First-principles data

- Ag2SeBr5 [Cmcm]: r2SCAN+rVV10 N(EF) 0.063 per eV per atom
- SrCa2Pd2 [C2/c]: DFT-r2SCAN interband contribution to ε2 at 3 eV 5.2, interband contribution to ε2 at 5 eV 3.3
- FrRb3Au4 [R-3m]: r2SCAN shifted to the HSE06 gap refractive index n (λ → ∞) 2.52, electronic contribution to the dielectric constant 6.37, refractive index n (λ = 589 nm) 3.21, Δn (long-wavelength limit) 0.003, 589 nm birefringence 0.005, direct absorption edge (α = 1 μm⁻¹) 1.89 eV
- Rb2CeU2Se6 [C2/m]: r2SCAN+rVV10 local magnetic moment on Ce 1.03 Bohr magnetons, local magnetic moment on U 2.35 Bohr magnetons
- Zn2CrTa2O8 [P-1]: r2SCAN+U G-modulus 49.3 GPa, E-modulus 131 GPa, Poisson ratio (ν) 0.33, volumetric mass density 7.48 g cm⁻³, bulk modulus B 119 GPa, universal anisotropy index A^U 0.98
- Rb3Sn4Br12 [Im-3]: r2SCAN+rVV10 volume-specific absorption cross-section σ_abs/V of a small sphere in H₂O (400–700 nm) 7.1 μm²/μm³, volume-specific absorption cross-section σ_abs/V of a small sphere in H₂O (700–1350 nm) 1.2 μm²/μm³
- CuZnGa [F-43m]: DFT-r2SCAN 3d-projected electron count per Cu site in the occupied bands 9.7, Cu 3d-band center vs. EF (occupied states) -3.68 eV, 3d-projected electron count per Zn site in the occupied bands 10, Zn 3d-band center vs. EF (occupied states) -7.43 eV, 4s-projected electron count per Ga site in the occupied bands 1.5, Ga 4s-band center vs. EF (occupied states) -6.24 eV
- Zr3Ni [Cmcm]: DFT-r2SCAN G-modulus 35.6 GPa, E-modulus 96.2 GPa, Poisson ratio (ν) 0.35, volumetric mass density 6.93 g cm⁻³, bulk modulus B 106 GPa, universal anisotropy index A^U 0.21
- LaMgAgGa [F-43m]: DFT-r2SCAN interband contribution to ε2 at 3 eV 13, interband contribution to ε2 at 5 eV 5.2
- Al4As2O9 [Pbam]: DFT-r2SCAN Pugh's ratio B/G 1.52, longitudinal speed of sound 7.65 km s⁻¹, shear sound velocity 4.53 km s⁻¹, Debye sound velocity vD 5.01 km s⁻¹, characteristic Debye temperature Θ 666 K, minimum phonon thermal conductivity 1.8 W/(m K)
- Fr4CmO4 [C2/m]: r2SCAN+rVV10 highest spin moment in any atom-centred sphere 5.55 Bohr magnetons
- Pd4Pt5Ge4 [I4/m]: DFT-r2SCAN magnitude of CQ(Ge) 19.9 MHz, highest nuclear quadrupole resonance frequency of germanium 3.23 MHz
- La2GaAl3 [Pmm2]: DFT-r2SCAN interband contribution to ε2 at 0.5 eV 11, interband contribution to ε2 at 0.75 eV 12, interband contribution to ε2 at 1 eV 15, interband contribution to ε2 at 1.25 eV 22, interband contribution to ε2 at 1.5 eV 20, interband contribution to ε2 at 2 eV 16
- Ca2In3Ga [Pmm2]: DFT-r2SCAN reflectivity for light of wavelength 450 nm 53 %, reflectivity for light of wavelength 550 nm 66 %, reflectivity for light of wavelength 633 nm 72 %, reflectivity for light of wavelength 650 nm 71 %
- MnPdAs [Pnma]: DFT-r2SCAN Mn 3d projected DOS at the Fermi level (states/eV per Mn atom) 0.094, Pd 4d projected DOS at the Fermi level (states/eV per Pd atom) 0.21, As 4s projected DOS at the Fermi level (states/eV per As atom) 0.042, As 4p projected DOS at the Fermi level (states/eV per As atom) 0.32
- Mg3Ti2VN6 [P-1]: DFT-r2SCAN density-of-states mass of conduction electrons 3.8 m₀, 300 K effective density of conduction-band states NC 1.9e+20 cm^-3, ΔE to next CB (same spin) 0.06 eV, hole effective mass mp* 1.8 m₀, hole density-of-states effective mass 5.6 m₀, effective density of states in the valence band at 300 K 3.4e+20 cm^-3
- K2TiBr4Cl2 [C2/m]: DFT-HSE06 computed bandgap 2.6 eV
- AlBr3 [P21/c]: r2SCAN+rVV10 NN Al–Br separation 2.24 Å
- Na2MnCr2Se6 [C2/m]: DFT-r2SCAN valence band edge splitting ΔEv between spin channels 0.14 eV, energy of the other spin channel's band edge above the conduction band minimum 0.90 eV
- Y2Pt5B [Cm]: DFT-r2SCAN (remark: metallic, and in good metals electrons carry most of the heat) Pugh's ratio B/G 3.54, longitudinal speed of sound 3.98 km s⁻¹, shear sound velocity 1.80 km s⁻¹, Debye sound velocity vD 2.03 km s⁻¹, characteristic Debye temperature Θ 230 K, minimum phonon thermal conductivity 0.61 W/(m K)
- La2Pt9Al [Cmmm]: DFT-r2SCAN C44 50.2 GPa, C55 80.4 GPa, C66 59.1 GPa
- Ag2In8Ga [C2/m]: DFT-r2SCAN mean Bader effective charge QB of Ag -0.36 e, mean Bader effective charge QB of In 0.13 e, mean Bader effective charge QB of Ga -0.30 e
- PuAm6O12 [R-3]: r2SCAN+U local magnetic moment on Pu -3.50 Bohr magnetons, local magnetic moment on Am 5.15 Bohr magnetons
- BaLaAu3 [Cmcm]: DFT-r2SCAN C44 20.6 GPa, C55 26.9 GPa, C66 17.3 GPa
- La2ScRh4Sb3 [P-4m2]: DFT-r2SCAN atomic volume 22 A^3/atom
- YPd7Sn2 [I4/mmm]: DFT-r2SCAN unscreened free-electron (Drude) plasma energy 4.44 eV, smallest eigenvalue of the unscreened plasma frequency tensor 4.38 eV, Q_LSP (−ε′/ε″) at 633 nm 0.01, absorptance averaged over the solar spectrum in the opaque limit 43 %, VLT (10 nm film) 22 %, hyperbolic bandwidth 0.00 eV
- C16H16O6 [P-1]: r2SCAN+rVV10 me* 5.00 m₀
- Ca2Rh4GeSb3 [P-4m2]: DFT-r2SCAN real part of the dielectric constant at a wavelength of 633 nm -5.9, imaginary dielectric function ε2(633 nm) 11
- C10H7Br3N2O [P-1]: r2SCAN+rVV10 electron effective mass along an axis tilted 13 degrees from [11−1] 2.8 m₀, electron effective mass along an axis tilted 21 degrees from [1−10] 4.8 m₀, electron effective mass along an axis tilted 12 degrees from [011] 12 m₀
- SnRuS [P21/c]: DFT-r2SCAN Vzz at the S nucleus 2.24 ×10²¹ V/m², (Vxx − Vyy)/Vzz at the S site 0.23, magnitude of CQ(S) 3.75 MHz, highest nuclear quadrupole resonance frequency of sulfur 1.89 MHz
- NaLi3Zr2S6 [C2/m]: r2SCAN shifted to the HSE06 gap refractive index n (λ → ∞) 2.51, electronic contribution to the dielectric constant 6.29, refractive index n (λ = 589 nm) 2.75, Δn (long-wavelength limit) 0.188, 589 nm birefringence 0.318, direct absorption edge (α = 1 μm⁻¹) 2.40 eV
- Li3Sr2HgSb4 [P-4m2]: r2SCAN+rVV10 NN Li–Sb separation 2.62 Å, NN Hg–Sb separation 2.89 Å, NN Sr–Sb separation 3.55 Å